Simulation summary

compound  symmetry  system  functional  result
WTi₃O₈  Cmmm, orthorhombic  Hf atom occupying a Ti lattice site (site 1 of 2), substitution level 1/6  DFT-PBEsol  a-axis length 6.584 Å; cell length b 6.696 Å; c lattice constant 5.911 Å; average distance from the impurity site to the 6 nearest atoms 2.064 Å; ΔV_atom/V_atom 2.207 %
Al2NP  R3m  (11-20) surface, 5.2 Å film  DFT-r2SCAN  conduction band minimum below the vacuum level 4.25 eV
PbHfSi3O9  P-6c2  -  SevenNet-0 (machine-learned potential)  atomic volume 14.1 Å^3/atom
TiCrC2  R-3m  -  MACE-MPA-0 (machine-learned potential)  atomic volume 8.9 Å^3/atom
Li6CdTl5  P3m1  Sn substituting for Tl (site 5 of 5), 1 in 15  DFT-PBEsol  energy of substitution -0.29 eV
fluorite-type CoSi₂  Fm3̄m, cubic  Bi atom occupying a Si lattice site, substitution level 1/16  r2SCAN+SOC  D(E) averaged from about 0.4 eV below to about 0.4 eV above EF 0.301 states/eV per atom
(110) Fe₂CoPd surface  P4/mmm, tetragonal  t_film = 5.8 Å  DFT-PBE  vacuum work function 4.71 eV
Sn₂SeTe  C2/m, monoclinic  -  DFT (LDA)  calculated band-gap energy 0.00 eV